Compound; Space group; System; Method; Remark; Result; observed
β-tin-type InSb; I-4m2; (100) surface, 11.6 Å film; PW91; -; density of states within about 0.2 eV of the Fermi level 0.394 states/eV per atom; -
příbramite (CuSbSe2); -; (010)-oriented surface, d_slab = 6.1 Å; DFT (PBE); -; surface energy 0.24 J/m²; -
LiIn(110) surface; Pm-3m; d_slab = 14.2 Å; DFT (PBEsol); -; work function 3.51 eV; -
body-centered tetragonal In(001) surface; -; d_slab = 13.6 Å; DFT (PBEsol); -; surface energy 0.47 J/m²; In (I4/mmm): mean surface energy = 0.63 J/m² (generally measured just below the melting point)
ordered W0.5Mo0.5Te2; Pm; -; vdW-DF-cx; doubtful: it includes the strain energy of another functional's geometry; formation energy -0.10 eV per atom; -
RhPt; P4/mmm; -; DFT (PBEsol); -; volume 14.2 Å³ per atom; -
zinc-blende GaBi; F-43m; neutral O interstitial, 32 atoms/cell; AM05; doubtful; density of states within about 0.4 eV of the Fermi level 0.213 states/eV per atom; -
ordered Cd0.5Zn0.5Cl2; C2/m; -; GLLB-SC; -; calculated smallest direct gap 6.228 eV; -
CuAgAl2Se4; I-4; -; r2SCAN meta-GGA; -; calculated band gap 1.47 eV; -
zinc-blende GaSb; -; -; PET-OMAD-S (machine-learned potential); -; volume 28.5 Å³ per atom; -
rock-salt LaSb(110) surface; -; d_slab = 4.6 Å; r2SCAN meta-GGA; -; electron affinity 2.98 eV; -
ordered GaP0.4As0.6; Cm; neutral As vacancy defect (site 1 of 2), 30 atoms/cell; r2SCAN meta-GGA; doubtful: the moment doesn't fit the electron count, so bands are partly filled on this k-mesh; "net spin moment of the cell 0.885 μB; largest spin moment on one atom 0.194 μB"; -
TaNbS4; Cm; -; PBE+D3(BJ); -; volume 18.6 Å³ per atom; -
MoPt(100) surface; Pmma; d_slab = 6.8 Å; DFT (PBE); -; surface energy 2.30 J/m²; -
Ba4HF3Cl4; I-42m; -; DFT (PBE); -; electron effective mass 0.57 electron masses; -
theta-Al2O3; C2/m; neutral Li interstitial, 30-atom cell, Al-rich; DFT (PBE); -; formation energy 3.16 eV; -